Computed values

When the asymmetric 22.6° grain boundary (13 -11 3)/(7 13 -9) (Σ13) in CsCl-type NiAl is calculated with r²SCAN (remark: not checked against measurements), the GB energy is 1.31 J/m².
When gaseous SiCpMe2 (name: (cyclopentadienyl)dimethylsilicon) is calculated with ωB97X-D3(BJ), the zero-point energy correction is 4.303 eV.
We ran r²SCAN on an O atom (bonded to 3 Ga; 2.90 Å from the defect) at an O vacancy (charge +2; the missing O was bonded to 1 In and 2 Ga; nearest metals Ga at 2.0 Å, In at 2.4 Å, Ga at 2.5 Å, Ga at 3.4 Å and Ga at 3.7 Å) in amorphous In-Ga oxide (In:Ga = 1:5) (remark: such values missed their lab check; a learned potential made the glass; the structure isn't a minimum in HSE06; includes a lasting rearrangement of the glass) and found that its electric quadrupole coupling constant C_Q of the O-17 nucleus is 5.34 MHz and its ηQ is 0.52.
We ran PBEsol on polar orthorhombic (Pca21) Hf0.5Zr0.5O2 with Nb on 6.25% of the cation sites and N on 3.12% of the anion sites (stress-free, one quasi-random Hf15Zr15Nb2O62N2 cell) and found that its mean strain-clamped static permittivity, electronic plus ionic is 25.6, its ε11^S (static, a = long axis) is 21.8, its b-axis static k value at fixed strain is 28.1 and its ε33^S (static, polar axis c) is 26.8.